First-principles data

When Cl incorporated on the Te sublattice in Cu1 Sb1 Te1 in P2$_1$3, No. 198 (1 out of 8) is calculated with HSE06 hybrid DFT, the density of states N(E) averaged over approximately E$_F$ ± 0.4 eV is 0.419 states/eV per atom. When the neutral Pd vacancy in Pd1 Pt6 Sn1 in P4/mmm, No. 123 (32-atom supercell) is calculated with rev-vdW-DF2, the density of states N(E) averaged over approximately E$_F$ ± 0.4 eV is 1.007 states/eV per atom. When In incorporated on the Si sublattice (site 3 of 5) in C8 Si5 Ta3 in Pm, No. 6 (1 out of 10) is calculated with HSE06 hybrid DFT, the density of states N(E) averaged over approximately E$_F$ ± 0.4 eV is 0.271 states/eV per atom. When the neutral La vacancy in La1 Pd2 Sc1 in P4/mmm, No. 123 (32-atom supercell) is calculated with r²SCAN+SOC, the density of states N(E) averaged over approximately E$_F$ ± 0.4 eV is 0.699 states/eV per atom.